Calculated properties

Calculations on Ti₅Ir₄Zn (P4/mmm, tetragonal) with DFT-r2SCAN yield a formation energy of -0.75 eV per atom.
Calculations on Sr2IrZn3Ga4 (P-4m2) with DFT-r2SCAN yield an electrons per atom (filled shells, Ir 5d) of 8.2, a band centre from the Fermi level (filled shells, Ir 5d) of -2.50 eV, an electrons per atom (filled shells, Zn 3d) of 9.9, a band centre from the Fermi level (filled shells, Zn 3d) of -7.62 eV, an electrons per atom (filled shells, Ga 4s) of 1.4 and a band centre from the Fermi level (filled shells, Ga 4s) of -6.45 eV.
With r²SCAN+rVV10 shifted to the HSE06 gap, we obtain for Sc₂Te₃ (Immm, orthorhombic) a refractive index at long wavelengths of 3.31, an electronic permittivity of 10.9, a refractive index at 589 nm of 4.28, a birefringence at long wavelengths of 0.161, a birefringence at 589 nm of 0.313 and an onset of direct absorption at 1 per μm of 1.39 eV.
Calculations on K3Ba2OsO6 (C2/m) with DFT-r2SCAN yield a hole mass (along a) of 2.9 m_e.
Calculations on PtTiF₆ (C2/m, monoclinic) with r²SCAN+rVV10 shifted to the HSE06 gap yield an onset of direct absorption at 1 per μm of 3.32 eV, a calculated onset above band gap of 0.20 eV, an onset of direct absorption at 10 per μm of 3.66 eV, a direct absorption at 589 nm of 0.00 per μm and an efficiency of an ideal solar cell 0.5 μm thick by direct absorption of 2.2 %.
Calculations on Ni₄Al (I4/m, tetragonal) with DFT-r2SCAN yield a bulk modulus of 201 GPa.
With DFT-r2SCAN, we obtain for Co₄Ni₄Ir (I4/mmm, tetragonal) a unscreened plasma energy of free electrons of 5.68 eV, a plasmonic quality −ε1/ε2 at 633 nm of 0.52, a sunlight absorbed by an opaque piece of 29 %, a daylight through a 10 nm film of 18 %, a width of hyperbolic range of 0.00 eV and a mean interband ε2 from 800 to 2500 nm of 59.
Calculations on WRu3Ga2 (P4/mmm) with DFT-r2SCAN yield a unscreened plasma energy of free electrons of 5.06 eV, a least unscreened plasma energy over polarisations of 2.96 eV, a lowest plasmon of 19.36 eV, a sunlight absorbed by an opaque piece of 45 %, a daylight through a 10 nm film of 18 % and a width of hyperbolic range of 0.11 eV.
Calculations on Ca₂Mn₃CuGe₄ (P4̄m2, tetragonal) with DFT-HSE06 yield a calculated band gap of 0.00 eV.
Calculations on NbRhZn₂ (Pmmn, orthorhombic) with DFT-r2SCAN yield a nearest neighbours (Zn–Zn) of 2.55 Å and a nearest neighbours (Nb–Rh) of 2.57 Å.
With r²SCAN+U, we obtain for CaFe₂O₂(AsO₄)₂ (C2/m, monoclinic) an electrons per atom (filled shells, Fe 3d) of 5.6, a band centre from the valence band top (filled shells, Fe 3d) of -5.70 eV, an electrons per atom (filled shells, As 4s) of 0.5, a band centre from the valence band top (filled shells, As 4s) of -8.72 eV, an electrons per atom (filled shells, As 4p) of 1.2 and a band centre from the valence band top (filled shells, As 4p) of -4.87 eV.
With DFT-r2SCAN, we obtain for Zr₄NiCu (I422, tetragonal) a nearest neighbours (Ni–Cu) of 2.59 Å and a nearest neighbours (Zr–Ni) of 2.78 Å.